Simulation summary

With harmonic transition-state theory on r2SCAN+rVV10//rev-vdW-DF2, we obtain for c-[CH(O)CHCHCHCH]* → CHCHCHCH(CH)O* on Mo(111) (remark: the same calculation in rev-vdW-DF2 missed its lab check on barriers) a log10 of the forward rate constant in s⁻¹ at 200 °C of 4.2, a log10 of the forward rate constant in s⁻¹ at 300 °C of 5.8, a log10 of the forward rate constant in s⁻¹ at 400 °C of 6.9 and a log10(k_−1/s⁻¹), reverse step, T = 300 °C of 2.7.
With harmonic transition-state theory on r2SCAN+rVV10//rev-vdW-DF2, we obtain for B2* → 2 B* on Al/Ni-terminated NiAl(110) (remark: the same calculation in rev-vdW-DF2 missed its lab check on barriers; the surface itself rearranges; the saddle has no imaginary mode on a rigid slab) a log10 of the forward rate constant in s⁻¹ at 200 °C of 0.6, a log10 of the forward rate constant in s⁻¹ at 300 °C of 2.8 and a log10 of the forward rate constant in s⁻¹ at 400 °C of 4.3.
Calculations on SiH2Cl(ads) → SiHCl(ads) + H(ads) on tetragonal MoSi2(110) (Mo/Si termination) with harmonic transition-state theory on rev-vdW-DF2 (remark: this method missed its lab check on barriers) yield a log10 of the forward rate constant in s⁻¹ at 200 °C of 10.9, a log10 of the forward rate constant in s⁻¹ at 300 °C of 11.3, a log10 of the forward rate constant in s⁻¹ at 400 °C of 11.5 and a base-10 logarithm of the per-site reverse rate constant in s⁻¹ at 300 °C and unit coverages of 9.4.
Calculations on the reaction Ti(CH3)(Cp)* → Ti(Cp)* + CH3* on Si-terminated C49-TiSi2(021) (axes a < c < b) with harmonic transition-state theory on RPBE//rev-vdW-DF2 yield a log10 of the forward rate constant in s⁻¹ at 200 °C of 10.3, a log10 of the forward rate constant in s⁻¹ at 300 °C of 10.7, a log10 of the forward rate constant in s⁻¹ at 400 °C of 11.0 and a base-10 logarithm of the per-site reverse rate constant in s⁻¹ at 300 °C and unit coverages of -1.3.
Calculations on the reaction (CH3)2NNH2* → N(CH3)2* + NH2* on Ru(0001) precovered with 1.9 (EtCp) per nm² (supercell area of 1.59 nm²) with harmonic transition-state theory on r2SCAN+rVV10//rev-vdW-DF2 (remark: the same calculation in rev-vdW-DF2 missed its lab check on clean surfaces' barriers; may be too fast, as any rise to the separated fragments isn't counted) yield a log10 of the forward rate constant in s⁻¹ at 200 °C of 10.3, a log10 of the forward rate constant in s⁻¹ at 300 °C of 10.8 and a log10 of the forward rate constant in s⁻¹ at 400 °C of 11.1.
With harmonic transition-state theory on rev-vdW-DF2, we obtain for the splitting of surface-bound SiI2OC(CH3)(CHC(CH3)(O)) into surface-bound SiIOC(CH3)(CHC(CH3)(O)) and one I adatom on the CsCl-type RuSi(110) slab terminated by Ru and Si (remark: this method missed its lab check on barriers) a log10 of the forward rate constant in s⁻¹ at 200 °C of 9.8, a log10 of the forward rate constant in s⁻¹ at 300 °C of 10.1, a log10 of the forward rate constant in s⁻¹ at 400 °C of 10.3 and a base-10 logarithm of the per-site reverse rate constant in s⁻¹ at 300 °C and unit coverages of 8.6.
Calculations on the reaction cyclo[C(CH)CCHCHCH]* → cyclo[CCCHCHCH]* + CH* on Al/Sc-terminated Al3Sc(111) with harmonic transition-state theory on r2SCAN+rVV10//rev-vdW-DF2 (remark: the same calculation in rev-vdW-DF2 missed its lab check on barriers) yield a log10 of the forward rate constant in s⁻¹ at 200 °C of 0.1, a log10 of the forward rate constant in s⁻¹ at 300 °C of 2.3, a log10 of the forward rate constant in s⁻¹ at 400 °C of 3.8 and a base-10 logarithm of the per-site reverse rate constant in s⁻¹ at 300 °C and unit coverages of 2.6.
Calculations on the reaction SiF3* → SiF2* + F* on Ni/Si-terminated NiSi(010) (axes b < a < c) with harmonic transition-state theory on r2SCAN+rVV10//rev-vdW-DF2 (remark: the same calculation in rev-vdW-DF2 missed its lab check on barriers) yield a log10 of the forward rate constant in s⁻¹ at 200 °C of 8.1, a log10 of the forward rate constant in s⁻¹ at 300 °C of 8.9, a log10 of the forward rate constant in s⁻¹ at 400 °C of 9.5 and a base-10 logarithm of the per-site reverse rate constant in s⁻¹ at 300 °C and unit coverages of 5.4.